r²SCAN run on CoAlNO [Pmc21] (remark: not the ground state) finished: formation energy from the elements = -1.5 eV per atom